DFT results

tetragonal Ca₈Sb₅Te (I4̄) was studied in r2SCAN meta-GGA, where its lattice parameter along the a axis equals 9.470 angstrom and its c equals 9.489 angstrom.
Within r2SCAN meta-GGA, lanthanum replacing strontium (site 3 of 3) in tetragonal Sr₇Bi₃O₂ (I4/mmm) (1 in 14) is found to have a lattice parameter along the a axis of 5.006 angstrom, a c of 29.10 angstrom, an average of the 2 shortest interatomic distances from the doping site of 2.461 angstrom and a ΔV_atom/V_atom of 0.677 %.